First-principles data

Formula	Space group	System	Theory	Remark	Result	expt.
ordered Sr0.5Ba0.5RuO3	P4/mmm	-	SCAN	-	density of states within about 0.2 eV of the Fermi level 0.995 states/eV per atom; largest spin moment on one atom 0.001 μB	-
TiVZr2Se8	-	sheet	PBEsol	-	spin polarisation near the Fermi level 59.91 %; largest spin moment on one atom 1.026 μB	-
NbHfPb2O6	I4/m	-	SevenNet-l3i5 (machine-learned potential)	-	shear modulus (Hill average) 49.02 GPa; Young's modulus (Hill average) 133.1 GPa; elastic constant C11 211.0 GPa; elastic constant C12 122.8 GPa; elastic constant C13 110.8 GPa; elastic constant C33 299.1 GPa	-
Ga7P4As2Sb	R3m	+0.75% uniaxial strain along [0001]	PBE	-	energy relative to the unstrained cell 0.480 meV/atom; uniaxial stress, positive in tension 0.940 GPa	-
IGZO (InGaZnO4)	R3m	(0001) plane strained biaxially by -2%	CHGNet 0.3.0 (machine-learned potential)	-	energy relative to the unstrained cell 6.584 meV/atom; mean in-plane stress, positive in tension -4.563 GPa	-
ordered In0.2Sc0.8N	I4/m	-	r²SCAN	-	lowest optical phonon at the zone centre (negative if imaginary) 170.8 cm⁻¹; mean electronic relative permittivity 8.716; long-wavelength refractive index (mean over directions) 2.952	-
TiNbN2	P3m1	-	MACE-MPA-0 (machine-learned potential)	-	volume 12.4 Å³ per atom	-
cadmium chloride (CdCl2)	R-3m	(0001) plane strained biaxially by +1.5%	r2SCAN+D3(BJ)	-	lattice constant a 3.899 Å; lattice constant c 17.11 Å; density 4.053 g/cm³; mean distance to the nearest neighbour 2.653 Å; shortest distance from Cl to its first shell of neighbours 2.653 Å; longest distance from Cl to its first shell of neighbours 2.653 Å	unstrained CdCl2 (CdCl2 type, R-3m): a = 3.854 Å; unstrained CdCl2 (R-3m): density = 4.047 g/cm³ (298 K, specific gravity)
TaCrN2	P-6	-	SevenNet-0 (machine-learned potential)	-	bulk modulus 168 GPa	-
spinel CdCr2S4	Fd-3m	+0.5% biaxial strain in the (001) plane	PET-OMat-S (machine-learned potential)	-	energy relative to the unstrained cell 0.203 meV/atom; mean in-plane stress, positive in tension 0.359 GPa	-
ordered Ge2.5Si0.5N4	I-4	+6.75% [100]/[001] shear strain	r²SCAN	without LO-TO splitting	highest zone-center phonon frequency 907 cm⁻¹	-
MoTiNa2O6	Pmm2	-	PBE	-	volume 12.2 Å³ per atom	-
MoNb	Pm-3m	-	PBEsol	-	bulk modulus 234 GPa	-
CdSn3O4	Cm	-	GW (G₀W₀@PBE)	-	computed band gap 1.41 eV	-
SnSi2O6	C2	-	GW (G₀W₀@PBE)	-	computed smallest direct gap 6.181 eV	-
Zr2Nb3CN4	Immm	-3% biaxial strain in the (001) plane	PBE	-	energy relative to the unstrained cell 31.89 meV/atom; mean in-plane stress, positive in tension -14.96 GPa	-
CuSrF3	P2/m	-	HSE06+D3(BJ)	-	computed band gap 4.00 eV	-
ordered Cd0.25Zn0.75S0.25Se0.75	R3m	-	PET-OMAD-S+D3(BJ) (machine-learned potential)	-	volume 22.2 Å³ per atom	-
TiGeO4	Pmmm	[100] axis strained uniaxially by -1%	PBE	-	computed band gap 1.36 eV	-
Si4GeSn3	Cmm2	+1.6% biaxial strain in the (001) plane	r²SCAN	-	longest distance from Ge to its first shell of neighbours 2.645 Å; strain normal to the (001) plane -1.296 %	-
L12 Ni3Pt	-	using the PtCu3 cell parameters	PBEsol	-	elastic Debye temperature 375.2 K	-
PbCdO2	P4mm	-	PBE+D3(BJ)	doubtful	hole mass (harmonic mean over directions) 0.680 m_e	-
CuSiN2	I-42d	under 2.5 GPa	LDA	doubtful	density of states within about 0.2 eV of the Fermi level 0.870 states/eV per atom; spin polarisation near the Fermi level 5.77 %	-
LuMnGe	Pnma	-	PBE	-	lattice constant a 6.879 Å; lattice constant b 4.055 Å; lattice constant c 7.875 Å	-